When rhombohedral Al2PAs [R3m] (+1% biaxial strain in the (0001) plane) is calculated with HSE06@PBE, the calculated smallest direct gap is 2.877 eV.

We ran DFT (PBEsol) on monoclinic Pt3PdGeSi3 [Pm] and found that its lattice constant a is 5.617 Å, its lattice constant b is 3.591 Å, its lattice constant c is 6.017 Å, its density is 11.61 g/cm³, its mean distance to the nearest neighbour is 2.441 Å and its β of the conventional cell is 90.12 °.

We ran DFT (LDA) on cubic Ca2TiSiO6 [Fm-3m] (remark: doubtful) and found that its hole mass (harmonic mean over directions) is 1.037 m_e.

When Sn2Ge3Si3 [P3m1] is calculated with PET-OMAD-S (machine-learned potential) (remark: without LO-TO splitting), the top optical phonon is 429 cm-1.

When monoclinic InAl3O6 [Cm] is calculated with DFT (PBEsol), the volume is 10.6 Å³/atom.

When a free-standing 2D crystal of WAsBr is calculated with DFT (PBEsol) (remark: without LO-TO splitting), the top optical phonon is 280 cm-1.

When tetragonal NiAl2 [I4/mmm] (-0.5% biaxial strain in the (001) plane) is calculated with DFT (PBEsol) (remark: without LO-TO splitting), the top optical phonon is 451 cm-1.

When monoclinic In4Ga2P3As3 [Cm] (-1.5% biaxial strain in the (001) plane, other dimensions held) is calculated with HSE06@PBE, the calculated band gap is 1.13 eV.

We ran DFT (PBEsol) on tetragonal MnFeCo3Ni3 [P4mm] (+2% uniaxial strain along [110], other dimensions held) and found that its mean distance to the nearest neighbour is 2.453 Å, its shortest distance from Ni to its first shell of neighbours is 2.462 Å and its longest distance from Ni to its first shell of neighbours is 2.513 Å.

We ran MACE-MPA-0 (machine-learned potential) on monoclinic Pb3Cd2Se5 [C2/m] (-1% biaxial strain in the (001) plane) and found that its energy relative to the unstrained cell is 1.480 meV/atom and its mean in-plane stress, positive in tension is -0.870 GPa.

We ran LAK on LiPbH3 [Pm-3m] and found that its bulk modulus is 46 GPa.

When tetragonal Hf2SnSiO8 [I-4m2] (+3% biaxial strain in the (001) plane) is calculated with PBE0, the calculated band gap is 6.07 eV.

When rhombohedral Ta4Ge3 [R3m] is calculated with DFT (PBE), the density is 12.85 g/cm³, the mean distance to the nearest neighbour is 2.814 Å, the lattice constant a is 2.970 Å, the lattice constant c is 47.77 Å and the mean distance from the Ge site to its 6 nearest neighbours is 2.817 Å.

We ran DFT (LDA) on trigonal ZnGe2HfO5 [P3m1] and found that its calculated smallest direct gap is 0.297 eV.

When orthorhombic NaLuTi2O6 [Amm2] is calculated with hybrid DFT (HSE06), the calculated band gap is 4.04 eV.

When rhombohedral Ni2Cu3 [R-3m] (+1% uniaxial strain along [0001]) is calculated with EAM (force field), the volume is 11.6 Å³/atom.

We ran DFT (PBE) on BaSnNb2O6 [P4/mmm] (-3% biaxial strain in the (001) plane, other dimensions held) and found that its density of states within about 0.2 eV of the Fermi level is 0.288 states/eV per atom.

When tetragonal barium tungstate (BaWO4) [I41/amd] is calculated with MACE-MPA-0 (machine-learned potential), the energy relative to the Cmcm structure is -37.88 meV/atom.

When CsCl-type cesium auride (-2.4% uniaxial strain along [001]) is calculated with PBE+D4 (remark: without LO-TO splitting), the top optical phonon is 58 cm-1.

When HfZrO4 [Pc] (-1.5% biaxial strain in the (100) plane) is calculated with DFT (PBE), the longest distance from O to its first shell of neighbours is 2.258 Å and the strain normal to the (100) plane is 1.109 %.

When orthorhombic CoCuSi2 [Pmc21] is calculated with MACE-MPA-0 (machine-learned potential) (remark: without LO-TO splitting), the top optical phonon is 343 cm-1.

We ran SevenNet-l3i5 (machine-learned potential) on HfMo2Nb2N5 [I4mm] (remark: without LO-TO splitting) and found that its top optical phonon is 611 cm-1.

We ran r2SCAN+rVV10 on alpha-SnO [P4/nmm] (remark: without LO-TO splitting) and found that its top optical phonon is 481 cm-1.

We ran GW (G0W0 from PBEsol) on rhombohedral AlBN2 [R3m] and found that its calculated smallest direct gap is 5.484 eV.

When rhombohedral CuAlAsCl [R3m] (+2.4% biaxial strain in the (0001) plane) is calculated with DFT (PBEsol), the volume is 22.0 Å³/atom.

We ran SevenNet-0 (machine-learned potential) on hexagonal Co4InBi [P-6m2] (remark: without LO-TO splitting) and found that its top optical phonon is 204 cm-1.

We ran PET-MAD-S 1.6 (machine-learned potential) on orthorhombic In2TeS [Ima2] and found that its volume is 30.0 Å³/atom.

We ran DFT (PBEsol) on hexagonal VMoN2 [P63/mmc] (on the lattice of CrMoN2) and found that its calculated band gap is 0.00 eV.

When monoclinic Sc2Ga3Al3N8 [Pm] is calculated with DFT (PBEsol), the hole mass (harmonic mean over directions) is 0.671 m_e.

When rhombohedral Ti3Mo3Co7 [R3m] (+0.75% biaxial strain in the (11-20) plane) is calculated with DFT (PBEsol), the volume is 12.4 Å³/atom.

We ran MACE-MPA-0 (machine-learned potential) on hexagonal Ta3SnO6 [P63/mcm] and found that its lowest optical phonon at the zone centre (negative if imaginary) is -42.09 cm⁻¹.

When rhombohedral Al4C2Si [R3m] is calculated with PET-MAD-S 1.6 (machine-learned potential) (remark: doubtful: it relaxed to a cell whose proportions differ from the given one's by over 8%), the shear modulus (Hill average) is 35.92 GPa, the Young's modulus (Hill average) is 96.65 GPa, the elastic constant C11 is 172.6 GPa, the elastic constant C12 is 65.75 GPa, the elastic constant C13 is 58.71 GPa and the elastic constant C33 is 231.4 GPa.